First-principles data

Within r²SCAN+rVV10, the thallium praseodymium yttrium selenide Tl2PrYSe4 [No. 10] is found to have an electron effective mass of 0.78 m0.
Within r²SCAN+rVV10, the potassium samarium bismuth selenide K2SmBiSe4 [No. 10] is found to have an electron effective mass of 0.37 m0.
Within r²SCAN+rVV10, HgCdTe2 [Pmn21] is found to have an electron effective mass of 0.04 m0.
Within r²SCAN+rVV10, ordered ZrSe1.5S1.5 [No. 6] is found to have an electron effective mass of 0.74 m0.
Experimentally, Si3N4 (amorphous) has an electron mass of 0.5 m_e (film, approximate value). Within DFT (r2SCAN), β-silicon nitride [No. 176] is found to have an electron effective mass of 0.51 m0.
Within r²SCAN+U, the cesium manganese oxide CsMn2O4 [No. 59] is found to have an electron effective mass of 1.30 m0.
Within r²SCAN+rVV10, the cadmium gallium tin arsenide CdGa2SnAs4 [No. 121] is found to have an electron effective mass of 0.03 m0.
the lanthanum silver indium telluride La2AgInTe5 [No. 36] was studied in r²SCAN+rVV10, where its electron effective mass equals 0.50 m0.
the hafnium vanadium fluoride HfVF6 [No. 225] was studied in r²SCAN+U, where its electron effective mass equals 1.30 m0.
Ba2Cu2ZrS5 [C2/m] was studied in DFT (r2SCAN), where its electron effective mass equals 0.64 m0.
Within DFT (r2SCAN), Bi3O4Br [No. 52] is found to have an electron effective mass of 0.38 m0.
Within DFT (r2SCAN), the magnesium titanium platinum antimonide MgTiPt2Sb2 [No. 122] is found to have an electron effective mass of 1.10 m0.
Within DFT (r2SCAN), the sodium lithium uranium sulfide NaLi2US4 [No. 119] is found to have an electron effective mass of 6.10 m0.
Within r²SCAN+rVV10, Li2(O2)Br2 [No. 12] is found to have an electron effective mass of 13.00 m0.
the sodium silver molybdenum chloride NaAgMoCl6 [No. 163] was studied in r²SCAN+U, where its electron effective mass equals 3.70 m0.
Within DFT (r2SCAN), the gadolinium neptunium nitride Gd2NpN4 [No. 55] is found to have an electron effective mass of 1.30 m0.
Within DFT (r2SCAN), RbWAsO6 [P312] is found to have an electron effective mass of 0.82 m0.
Within DFT (r2SCAN), Li2ZrGeS4 [No. 10] is found to have an electron effective mass of 0.60 m0.
Within DFT (r2SCAN), Zn2TaN3 [Cmc21] is found to have an electron effective mass of 0.79 m0.
CsSbH2Cl8 [No. 2] was studied in r²SCAN+rVV10, where its electron effective mass equals 2.70 m0.
Within r²SCAN+U+rVV10, the cesium iron tin bromide CsFe2SnBr8 [No. 1] is found to have an electron effective mass of 20.00 m0.
HoAgSe2 [P212121] was studied in DFT (r2SCAN), where its electron effective mass equals 0.88 m0.
Within DFT (r2SCAN), Ag3(AsF6)Br2 [No. 12] is found to have an electron effective mass of 0.44 m0.
Within r²SCAN+rVV10, PbH4Se [No. 63] is found to have an electron effective mass of 0.33 m0.
Within r²SCAN+rVV10, KNa2BS3 [No. 59] is found to have an electron effective mass of 1.50 m0.
the copper cadmium oxide Cu2CdO4 [No. 88] was studied in DFT (r2SCAN), where its electron effective mass equals 2.00 m0.
the radium gallium aluminum oxide RaGaAlO4 [No. 150] was studied in DFT (r2SCAN), where its electron effective mass equals 0.39 m0.
Nb3SeBr7 [No. 156] was studied in r²SCAN+rVV10, where its electron effective mass equals 3.10 m0.
Bi3CoO6 [Cmc21] was studied in r²SCAN+U, where its electron effective mass equals 6.70 m0.
ZrPoO [No. 129] was studied in r²SCAN+rVV10, where its electron effective mass equals 1.30 m0.
Within r²SCAN+rVV10, (NH4)2CuF4·2H2O [No. 15] is found to have an electron effective mass of 42.00 m0.
Li2CdCoF6 [R3] was studied in r²SCAN+U, where its electron effective mass equals 0.58 m0.